the gas-phase ion-pair formation e⁻ + SnHMe → SnH⁺ + CH3⁻ + e⁻; CCSD(T)//ωB97X-D3(BJ) (remark: not checked against measurements); thermodynamic threshold (T = 0 K) 9.55 eV
the gas-phase ion-pair formation e⁻ + AlMe3(C2H4) → AlMe3⁻ + C2H4⁺ + e⁻; CCSD(T)//ωB97X-D3(BJ) (remark: not checked against measurements); thermodynamic threshold (T = 0 K) 10.78 eV
electron-attachment-induced CO loss from gas-phase Pt(CO)2(OH2) giving Pt(CO)(OH2)⁻; CCSD(T)//ωB97X-D3(BJ) (remark: not checked against measurements); thermodynamic threshold (T = 0 K) 0.21 eV
gas-phase dissociative electron attachment e⁻ + IrCp(N2) → IrCp⁻ + N2; PBE0-D3(BJ)//ωB97X-D3(BJ) (remark: not checked against measurements); thermodynamic threshold (T = 0 K) 0.58 eV
Cl-atom loss on electron ionization of gaseous CrCl2 (products: CrCl⁺ + Cl + 2 e⁻); B2GP-PLYP-D3(BJ)//ωB97X-D3(BJ) (remark: not checked against measurements); thermodynamic threshold (T = 0 K) 12.00 eV
dissociation of an isolated RuH(CO)3 molecule into Ru(CO)3 and H⁻ upon capture of a free electron; B2GP-PLYP-D3(BJ)//ωB97X-D3(BJ) (remark: not checked against measurements); thermodynamic threshold (T = 0 K) 1.81 eV
dissociative electron capture by gaseous IrI3 to give IrI2⁻ and atomic iodine; B2GP-PLYP-D3(BJ)//ωB97X-D3(BJ) (remark: not checked against measurements; includes a large, rough spin-orbit shift; a ground state's spin is unsure); thermodynamic threshold (T = 0 K) -1.45 eV
O-atom loss on electron ionization of gaseous SeO3 (products: SeO2⁺ + O + 2 e⁻); ωB97M-V//ωB97X-D3(BJ) (remark: not checked against measurements); thermodynamic threshold (T = 0 K) 13.50 eV
the gas-phase dissociative ionization e⁻ + MoCl(NCMe) → MoCl + MeCN⁺ + 2 e⁻, NCMe: acetonitrile; r2SCAN-D4//ωB97X-D3(BJ) (remark: not checked against measurements; a ground state's spin is unsure); thermodynamic threshold (T = 0 K) 13.20 eV
dissociative electron attachment to gas-phase RhS producing Rh⁻ and S; r2SCAN-D4//ωB97X-D3(BJ) (remark: not checked against measurements; an atom's spin-orbit lowering may be too small); thermodynamic threshold (T = 0 K) 2.80 eV
the gas-phase dissociative electron attachment e⁻ + CClBr → CCl + Br⁻; r2SCAN-D4//ωB97X-D3(BJ) (remark: not checked against measurements); thermodynamic threshold (T = 0 K) -0.62 eV
gas-phase electron-impact dissociative ionization TaCl5(CO) + e⁻ → CO⁺ + TaCl5 + 2e⁻; ωB97M-V//ωB97X-D3(BJ) (remark: not checked against measurements); thermodynamic threshold (T = 0 K) 14.59 eV
ion-pair production in the gas phase (e + Ir(OAc)2 → Ir(OAc)⁺ + OAc⁻ + e); PBE0-D3(BJ)//ωB97X-D3(BJ) (remark: not checked against measurements); thermodynamic threshold (T = 0 K) 9.52 eV
the gas-phase dissociative electron attachment e⁻ + BrCl → Br + Cl⁻; ωB97M-V//ωB97X-D3(BJ) (remark: not checked against measurements); thermodynamic threshold (T = 0 K) -1.43 eV
the gas-phase dissociative electron attachment e⁻ + AlO2 → AlO + O⁻; ωB97M-V//ωB97X-D3(BJ) (remark: not checked against measurements); thermodynamic threshold (T = 0 K) 2.34 eV
the gas-phase dissociative ionization e⁻ + ScEtCl2 → ScCl2⁺ + C2H5 + 2 e⁻; B2GP-PLYP-D3(BJ)//ωB97X-D3(BJ) (remark: not checked against measurements); thermodynamic threshold (T = 0 K) 10.02 eV
gas-phase ion-pair formation e⁻ + MoMeF → MoF⁺ + CH3⁻ + e⁻; CCSD(T)//ωB97X-D3(BJ) (remark: not checked against measurements); thermodynamic threshold (T = 0 K) 10.38 eV
dissociative electron capture by gaseous TaF3 to give TaF2⁻ and atomic fluorine; CCSD(T)//ωB97X-D3(BJ) (remark: not checked against measurements; a ground state's spin is unsure); thermodynamic threshold (T = 0 K) 5.14 eV
electron-induced heterolytic cleavage GaClI2 → GaClI⁺ + I⁻ in the gas phase; B2GP-PLYP-D3(BJ)//ωB97X-D3(BJ) (remark: not checked against measurements); thermodynamic threshold (T = 0 K) 7.63 eV
gas-phase dissociative ionization e⁻ + YCl3(SMe2) → YCl2(SMe2) + Cl⁺ + 2 e⁻; PBE0-D3(BJ)//ωB97X-D3(BJ) (remark: not checked against measurements); thermodynamic threshold (T = 0 K) 18.64 eV
gas-phase dissociative ionization e⁻ + Te(SiMe3)2 → Te(SiMe3) + SiMe3⁺ + 2 e⁻; B2GP-PLYP-D3(BJ)//ωB97X-D3(BJ) (remark: not checked against measurements); thermodynamic threshold (T = 0 K) 9.15 eV
gas-phase dissociative ionization e⁻ + GeH2(OMe) → GeH2⁺ (as loosely held pieces) + OCH3 + 2 e⁻; PBE0-D3(BJ)//ωB97X-D3(BJ) (remark: not checked against measurements); thermodynamic threshold (T = 0 K) 11.37 eV
the gas-phase ion-pair formation e⁻ + ZrMeCl → ZrMe⁺ + Cl⁻ + e⁻; B2GP-PLYP-D3(BJ)//ωB97X-D3(BJ) (remark: not checked against measurements; a ground state's spin is unsure); thermodynamic threshold (T = 0 K) 7.83 eV
dissociative electron capture by gaseous C5F10O to give CF3C(O)C(CF3)2⁻ and atomic fluorine, parent molecule: perfluoro(3-methyl-2-butanone); PBE0-D3(BJ)//ωB97X-D3(BJ) (remark: not checked against measurements); thermodynamic threshold (T = 0 K) 0.25 eV